Computed values

* CsHgOBr (Cmcm): DD-r2SCANH with spin-orbit coupling calculated band gap 4.78 eV
* Na2 S5 Si2 (Cmcm, No. 63), gap: HSE06, wavelength: 589, thickness: 500: r2SCAN with independent particles and HSE06's gap, at long wavelengths long-wave refractive index by independent particles 2.04, long-wave birefringence by independent particles 0.024
* Na2 O2 (I-4m2, No. 119): r2SCAN meta-GGA formation energy -1.08 eV per atom [observed: Na2 O2 (P-62m): formation enthalpy = -510.9 kJ/mol (298 K)]
* Co3 Cu1 K1 O8 (C2/m, No. 12): r2SCAN+U (remark: the magnetic order is undecided) net magnetic moment 0.08 μB per atom
* FeI2F (P42/mmc): r2SCAN+rVV10 formation energy -1.04 eV per atom
* Ag3 Li1 Te4 Ti1 (P-43m, No. 215): HSE06 hybrid DFT calculated band gap 1.69 eV
* Cl8 Np1 U1 (I-4, No. 82): r2SCAN+U formation energy -2.11 eV per atom
* NaGe2N3 (Cmc21): r2SCAN meta-GGA formation energy -0.34 eV per atom